Computed values

- monoclinic zirconium titanium tantalum nitride Zr3Ti2TaN6 (space group C2/m), (010) slab, 9.4 Å thick film: PET-OMAD-S (machine-learned potential) surface energy 2.6 J/m²
- orthorhombic W-Pt compound WPt (space group Amm2), Pd_{Pt} defect (next to 4 Pt and 8 W), on 1 of 18 sublattice sites: PBEsol density of states within about 0.4 eV of the Fermi level 0.602 states/eV per atom
- LaY4Au5 (space group P4/mmm), (110) surface, 5.0 Å film: HISS calculated band gap 0.0 eV
- Pt4Pd4Bi (space group I4/mmm), neutral H interstitial, 27-atom cell, from the pure elements: PET-OMAD-S (machine-learned potential) defect formation energy 0.0 eV
- pyrochlore Ca2Ta2O7, Re_{Ca} defect, on 1 of 8 sublattice sites: WC net spin moment of the cell 5 μB, largest spin moment on one atom 3.823 μB
- hexagonal Ca-Cu-Zn compound CaCu2Zn3 (space group P6/mmm), Ta_{Ca} defect, on 1 of 6 sublattice sites: MS-B86bl density of states within about 0.4 eV of the Fermi level 0.411 states/eV per atom
- orthorhombic Br2 Li5 N1 (space group Immm), (010) slab, 6.0 Å thick film: optB88-vdW ionization potential 4.6 eV
- tetragonal C1 N2 Nb1 Zr2 (space group I4/mmm), neutral V_{Nb} defect, 30-atom host supercell: optB88-vdW density of states within about 0.4 eV of the Fermi level 0.229 states/eV per atom
- hexagonal tungsten iron silicide W2Fe3Si (space group P6_3/mmc), Hf_{W} defect, 8.33% Hf doping: PBEsol+DMFT largest lasting moment of a d shell in the paramagnet 0.824 μB, largest instantaneous moment of a d shell 1.899 μB
- Zn2SiO4-V (space group Imma), As_{Si} defect, on 1 of 4 sublattice sites: r2SCAN net spin moment of the cell 1 μB, largest spin moment on one atom 0.218 μB
- rhombohedral Mo-Mn-Fe compound Mo2Mn3Fe (space group R-3m): MGGAC (remark: doubtful: the average over energy may be far from the value at the Fermi level itself, and can even change the other way) density of states within about 0.4 eV of the Fermi level 1.043 states/eV per atom
- hexagonal calcium silver zinc phosphide Ca2AgZn2P3 (space group P6_3/mmc), S_{P} defect (4-fold site), on 1 of 18 sublattice sites: BEEF-vdW (remark: doubtful: it includes the strain energy of another functional's geometry) substitution energy -0.2 eV
- monoclinic Mg-Au-Hg compound Mg2Au3Hg4 (space group C2/m): r²SCAN-L (remark: doubtful: it includes the strain energy of another functional's geometry) energy of formation -0.1 eV per atom
- cubic H2 Na6 Se1 Te1 (space group Fm-3m): rVV10 bulk modulus 27 GPa
- monoclinic As3 Nb4 P3 Ta2 (space group Cm), neutral V_{Ta} defect (next to 2 As and 4 P), pure-element reservoirs, 36-atom supercell: PBEsol defect formation energy 4.0 eV
- trigonal Ta-Mn-Fe-Al compound Ta3Mn7FeAl (space group P3m1): r2SCAN lattice constant a 4.829 Å, lattice constant c 7.771 Å